Within DFT-PBE, GeSi3C4 [Cm] is found to have a volume of 11.4 Å³/atom. Within DFT (LDA), Ge3C [P-4m2, No. 115] is found to have a density of states within about 0.4 eV of the Fermi level of 0.109 states/eV per atom. MnNi2Si [Fm-3m, No. 225] was studied in DFT-PBE, where its density of states within about 0.2 eV of the Fermi level equals 0.682 states/eV per atom, its mean Fermi velocity equals 3.959 10⁵ m/s, its spin polarisation near the Fermi level equals -28.84 % and its largest spin moment on one atom equals 3.316 μB. Within DFT-PBE, silver on the nickel site (AgNi) in PtNiAl4 [I422, No. 97] (25% Ag) is found to have a density of states within about 0.4 eV of the Fermi level of 0.418 states/eV per atom.